## β-gallium(III) oxide, complex formed by a N dopant on an O site and an O-site vacancy, charge state -1, on 4-fold and 3-fold coordinated O sites, C1 symmetry
PBEsol at r2SCAN's lattice results
smallest bond length r(N–Ga) at the defect centre: 1.857 Å